Computed values

compound	symmetry	system	method	remark	result
Ti3VN4	Cmmm, no. 65	neutral vanadium monovacancy, 32-atom cell, chemical potentials of the pure elements	DFT-HSE06	doubtful: it includes the strain energy of another functional's geometry	formation energy 1.59 eV
ZnHgGe2P3As	P1, no. 1	-	HSE12	-	computed bandgap 1.64 eV
tantalum pentoxide	Cmmm, no. 65	neutral C at an interstitial site, 28-atom supercell	DFT-r2SCAN	-	largest displacement magnitude among host-lattice atoms 0.661 Å
MnAu14Ge	Amm2, no. 38	-	DFT-PBEsol	-	electronic density of states near the Fermi level (within about 0.4 eV) 0.377 states/eV per atom; DOS spin polarization near EF -11.23 %; largest atomic spin magnetic moment 4.028 μB
Sc5In2Al(100)	I4/mmm, no. 139	slab thickness = 8.9 Å	DFT-r2SCAN	-	E_vac − EF 3.52 eV
ZrIr2In(100)	I4/mmm, no. 139	slab thickness = 8.6 Å	HSE12s+SOC	doubtful: it includes the strain energy of another functional's geometry	surface energy per unit area 2.21 J m-2
TaCoAl5	P4/mmm	Ir substituting for Co, 1 in 4	DFT-r2SCAN	-	substitutional energy -1.07 eV
Fe2Pd3Ni7	Cmmm	-	DFT-HSE06	-	net spin moment 1.15 μB per atom
titanium dichloride	R3m, no. 160	freestanding sheet, 1-layer	HSE06+BSE	-	Eb^exc of the direct-exciton ground state 0.761 eV; lowest dipole-allowed exciton energy 0.987 eV
LaY5Al4(110)	P4/mmm, no. 123	slab thickness = 7.5 Å	DFT-r2SCAN	doubtful: the cell's symmetry or starting geometry may have kept it from a lower structure	surface energy per unit area 1.11 J m-2
Ru2Co3Ni5	P3m1, no. 156	-	N12	-	electronic density of states near the Fermi level (within about 0.4 eV) 1.367 states/eV per atom; DOS spin polarization near EF -38.37 %; largest atomic spin magnetic moment 1.643 μB
LaY2In(100)	I-4m2, no. 119	slab thickness = 7.1 Å	DFT-r2SCAN	-	electronic density of states near the Fermi level (within about 0.2 eV) 1.528 states/eV per atom